Computed values

[PBEsol ΔSCF on r²SCAN+rVV10 geometries] bare Ru(0001), N atom (in C2H6N; bonded to 2 C, and to 2 Ru of the surface) of the adsorbed product of the step Hf(NMe2)4 → Hf(NMe2)3* + NMe2*, coverage 0.99 per nm² (remark: its lab check passed, but had no case like this; the product may have lower forms): BE(N 1s) relative to the Fermi edge with single-line experimental calibration = 398.67 eV
[PBE0-D3(BJ) on r²SCAN+rVV10 geometries] amorphous organosilicate dielectric (SiCOH) averaging 0.33 methyl groups per silicon atom (simulated as Si30C10O55H30), reaction Si-CH3 + HF → Si-F + CH4 of one molecule with one Si-CH3 bond, for the bond with the lowest-energy transition state found (remark: barely checked against measurements; the glass is a bond-switching model; probably about 0.2 eV too low, to judge by coupled cluster on molecules): ΔE‡ relative to the molecule's lowest minimum beside the bond = 1.73 eV
[r²SCAN on HSE06 geometries] corundum (aluminium oxide), complex formed by a Si substitutional on Al and a H interstitial, charge -1, spin 1/2, about C3 symmetry, nucleus: O with 1 Si at 1.80 Å and 3 Al at 1.87 to 1.96 Å, 1.8 Å from the atom with the most spin, mean of 3 alike: CQ(¹⁷O) = 2.56 MHz, site spin magnetisation (Voronoi-cell integration) = 0.068 electrons
[HISS] wurtzite gallium(III) nitride in P6_3mc, no. 186, gallium–nitrogen divacancy, total spin moment of 1 μB in the +1 charge state and 0 μB in the 0 charge state (remark: such values missed their lab check): energy released on relaxing charge state +1 from the equilibrium geometry of charge state 0 to its own = 0.71 eV, dimensionless Huang–Rhys coupling constant S for the defect relaxing in charge state +1 from its charge 0 geometry = 16, accepting-mode phonon energy ħΩ for charge state +1, along the +1/0 configuration coordinate = 38 meV, energy released on relaxing charge state 0 from the equilibrium geometry of charge state +1 to its own = 0.75 eV, dimensionless Huang–Rhys coupling constant S for the defect relaxing in charge state 0 from its charge +1 geometry = 16, accepting-mode phonon energy ħΩ for charge state 0, along the +1/0 configuration coordinate = 41 meV
[harmonic transition-state theory on RPBE//rev-vdW-DF2] reaction Ti(N(CH3)2)3(NH2)(Cp)* + H* → Ti(N(CH3)2)2(NH2)(Cp)* + HN(CH3)2* on N/Ti-terminated TiN(100) (remark: the saddle is only one stage's, and another may be higher; DFT didn't follow the whole path): log10 k_fwd (s⁻¹ per site, unit coverages) at 200 °C = 5.0, log10 k_fwd (s⁻¹ per site, unit coverages) at 300 °C = 6.4, log10 k_fwd (s⁻¹ per site, unit coverages) at 400 °C = 7.4, log10 of the backward rate constant in site⁻¹ s⁻¹ at 300 °C and unit coverages = -8.1
[r²SCAN] B_C at a C dangling-bond site backed by three Si atoms near the SiO2/4H-SiC{0001} interface, 0.9 Å inside 4H-SiC from interface 2, SiO2/4H-SiC on the (000-1) C face (remark: one site in one model; shallow levels aren't counted): thermodynamically stable charge state with EF at the 4H-SiC valence band maximum = 1 e, defect charge state with the Fermi level at the conduction band edge of 4H-SiC = -1 e
[transition-state theory on rev-vdW-DF2//r²SCAN+rVV10] bare Co(0001), reaction SiMe2(NMe2)2 → C6H17N2Si* + H* (by C-H scission; SiMe2(NMe2)2 = bis(dimethylamino)dimethylsilane), 0.84 nm² cell, gas at 10 Pa (remark: this method missed its lab check on sticking probabilities; assumes that the H is carried off; crowded by its periodic images): log10 of the site-normalised net rate (s⁻¹) at 150 °C, parallel reactions not considered = 3.2, log10 of the site-normalised net rate (s⁻¹) at 250 °C, parallel reactions not considered = 1.9, log10 of the site-normalised net rate (s⁻¹) at 350 °C, parallel reactions not considered = 1.0, log10 of the site-normalised net rate (s⁻¹) at 450 °C, parallel reactions not considered = 0.3
[ωB97X-D3(BJ)] an intermediate of the gas-phase ligand exchange NbF5 + AlH3 → NbHF4 + AlH2F, singlet, with both the old and the new bonds: r(Al–F) for the bond made in the reaction = 1.80 Å, Al-F MBO (bond formed on reaction) = 0.61